Computed values

According to rev-vdW-DF2, CaMgAuAl in Cmc21 (remark: doubtful: it includes the strain energy of another functional's geometry) has an enthalpy of formation of -0.57 eV atom⁻¹.
At the DFT-PBEsol level, Pd2CuSn4 in R-3m (remark: without LO-TO splitting) shows a top zone-centre optical mode of 223 cm^-1.
At the AFQMC level, SrLiNaSiO<sub>4</sub> in I-4 shows a cohesive energy (E<sub>coh</sub>) of 5.357 eV atom⁻¹.
According to DFT (LDA), ordered Mg<sub>0.5</sub>Cd<sub>0.5</sub>Te<sub>0.5</sub>S<sub>0.5</sub> in Pm (shear strain of +5.4% between the [001] and [010] directions) has a calculated E<sub>g</sub> (direct) of 0.789 eV.
At the DFT-PBEsol level, AlSiCN in P3m1 shows a lowest optical-branch frequency at the BZ center (negative for an imaginary mode) of 242.0 cm^-1, an isotropic average of the lattice thermal conductivity tensor at 300 K of 285.1 W m⁻¹ K⁻¹, a κ<sub>lat</sub> ⊥ c at 300 K of 317.1 W m⁻¹ K⁻¹, a κ<sub>ph</sub> ∥ c at 300 K of 221.0 W m⁻¹ K⁻¹ and a mean phonon thermal conductivity κ<sub>ph</sub> at 300 K, excluding phonon-isotope scattering of 293.9 W m⁻¹ K⁻¹.
At the DFT-HSE06 level, Ga<sub>2</sub>SrBa<sub>2</sub> in P-3m1 shows a calculated E<sub>gap</sub> of 0.00 eV.
According to DFT-r2SCAN, Co<sub>3</sub>IrTa<sub>2</sub> in R-3m has a total magnetic moment per atom of 0.77 Bohr magnetons per atom.
According to rSCAN, ordered Mg<sub>0.25</sub>Hg<sub>0.75</sub>S in P-43m has a reciprocal of the direction-averaged inverse hole effective mass of 0.266 mₑ.
According to HSE06+D3, 1T-PtS<sub>2</sub> (-3% (10-10) biaxial strain) has a lowest optical-branch frequency at the BZ center (negative for an imaginary mode) of 328.5 cm^-1.
At the r2SCAN-L level, Mg2CdSc6In3 in C2/m shows a cell volume per atom of 22.2 A^3/atom.
According to DFT-r2SCAN, ordered CaIn<sub>1.5</sub>Ga<sub>0.5</sub>Te<sub>4</sub> in Pm (+2.4% (010) biaxial strain) has a strain energy E<sub>s</sub> of 7.418 meV/atom and a mean in-plane stress σ<sub>∥</sub> (positive = tensile) of 1.376 GPa.
According to DFT-r2SCAN, RhVNb<sub>2</sub> in P4/mmm has a length of lattice vector a of 3.156 Å, a c-axis lattice parameter of 6.314 Å, a ρ of 8.969 g cm⁻³, an average nearest-neighbor distance of 2.717 Å, a minimum first-shell distance around V of 2.701 Å and a first-shell V bond distance (max.) of 2.701 Å.